## Cu4 Hg5 Mn1 [P4/mmm, #123]
vdW-DF2 results
density of states within about 0.2 eV of the Fermi energy: 0.371 states/eV per atom
spin polarization near the Fermi level: -26.06 %
maximum atom-resolved spin moment: 3.870 μ_B

## NbMoRuNi [F-43m]
DFT (PBEsol) results
density of states within about 0.2 eV of the Fermi energy: 1.374 states/eV per atom
average Fermi velocity: 2.188 10⁵ m/s

## Al1 Mo1 V2 [P4_2/mmc, #131], ε_[110] = -1.5%, uniaxial
HSE06 hybrid DFT results
density of states within about 0.2 eV of the Fermi energy: 0.739 states/eV per atom

## Al1 Au7 [P-1, #2]
MS-B86bl results
density of states within about 0.2 eV of the Fermi energy: 0.277 states/eV per atom

## Ir3 Mo5 Ni2 [Cm, #8], under 10 GPa
r2SCAN meta-GGA results
density of states within about 0.2 eV of the Fermi energy: 0.833 states/eV per atom

## Sc2C [P-3m1], -2.25% biaxial strain in the (0001) plane, other dimensions held
DFT-LDA results
density of states within about 0.2 eV of the Fermi energy: 0.852 states/eV per atom
average Fermi velocity: 2.184 10⁵ m/s
strain-induced change in total energy: 13.52 meV per atom
average in-plane stress (σxx + σyy)/2 (tensile > 0): -6.474 GPa

## Co1 O3 Sn1 [R-3, #148]
DFT-LDA results
density of states within about 0.2 eV of the Fermi energy: 0.877 states/eV per atom
spin polarization near the Fermi level: -99.73 %
maximum atom-resolved spin moment: 2.547 μ_B

## Ag4 Ga1 [I-42m, #121]
DFT (PBEsol) results
density of states within about 0.2 eV of the Fermi energy: 0.416 states/eV per atom

## Cd2 Mg3 Pd4 [P-3m1, #164], with the lattice vectors of Mg3Pd4In2
MVS results
density of states within about 0.2 eV of the Fermi energy: 0.336 states/eV per atom

## Ga4 Mn1 Ru3 [P4/mmm, #123], with the lattice vectors of MnFe3Ga4
r2SCAN meta-GGA results
density of states within about 0.2 eV of the Fermi energy: 0.542 states/eV per atom
spin polarization near the Fermi level: 0.10 %
maximum atom-resolved spin moment: 2.494 μ_B

## Cu5 Ge1 [R32, #155], ε = +1.5% along [11-20], all other strain components zero
r2SCAN meta-GGA results
density of states within about 0.2 eV of the Fermi energy: 0.280 states/eV per atom
strain-induced change in total energy: 1.794 meV per atom
longitudinal stress in uniaxial tension (+) or compression (−): 3.063 GPa

## In2 Se1 [P-3m1, #164]
DFT (PBEsol) results
density of states within about 0.2 eV of the Fermi energy: 0.318 states/eV per atom
Hill shear modulus: 17.03 GPa
Young's modulus (Voigt–Reuss–Hill average): 44.25 GPa
second-order elastic constant C11: 58.73 GPa
second-order elastic constant C12: 12.82 GPa
second-order elastic constant C13: 33.56 GPa

## tetragonal rutile VO2, [110], [001] shear strain component = +2.25%
r2SCAN meta-GGA results
density of states within about 0.2 eV of the Fermi energy: 0.460 states/eV per atom
spin polarization near the Fermi level: 100 %
maximum atom-resolved spin moment: 1.120 μ_B
strain-induced change in total energy: 2.016 meV per atom
shear stress component: 2.921 GPa

## NbIr2 [C2/m]
HSE06 hybrid DFT results
density of states within about 0.2 eV of the Fermi energy: 0.659 states/eV per atom

## CrSi [P213]
OFR2 results
density of states within about 0.2 eV of the Fermi energy: 1.028 states/eV per atom

## Nb4Ga3 [P6/mmm], +0.5% uniaxial strain along [1-100]
AM05 results
density of states within about 0.2 eV of the Fermi energy: 0.852 states/eV per atom

## CuCo5 [Cmmm], +0.75% biaxial strain in the (100) plane
DFT (PBEsol) results
density of states within about 0.2 eV of the Fermi energy: 1.052 states/eV per atom
spin polarization near the Fermi level: -68.47 %
maximum atom-resolved spin moment: 1.694 μ_B
strain-induced change in total energy: 1.045 meV per atom
average in-plane stress (σxx + σyy)/2 (tensile > 0): 1.976 GPa

## NbWTe4, sheet
DFT (PBEsol) results
density of states within about 0.2 eV of the Fermi energy: 0.717 states/eV per atom

## Pt3AgGa2 [P4/mmm]
optB88-vdW results
density of states within about 0.2 eV of the Fermi energy: 0.334 states/eV per atom

## HfPd2In [P4/mmm]
AM05 results
density of states within about 0.2 eV of the Fermi energy: 0.565 states/eV per atom

## Cu3 Mg1 [Pmmn, #59]
DFT-LDA results
density of states within about 0.2 eV of the Fermi energy: 0.286 states/eV per atom

## Ir1 Mo1 Rh1 Ta1 [Pmmm, #47]
r2SCAN meta-GGA results
density of states within about 0.2 eV of the Fermi energy: 0.743 states/eV per atom
Hill shear modulus: 132.8 GPa
Young's modulus (Voigt–Reuss–Hill average): 345.9 GPa
Poisson's ratio (Hill): 0.302
polycrystalline P-wave velocity: 5.469 km/s
transverse sound velocity vt of the polycrystalline aggregate: 2.910 km/s

## TcAgF6 [R-3]
r2SCAN meta-GGA results
density of states within about 0.2 eV of the Fermi energy: 1.710 states/eV per atom

## MoRu [P-3m1]
r²SCAN+SOC results
density of states within about 0.2 eV of the Fermi energy: 0.992 states/eV per atom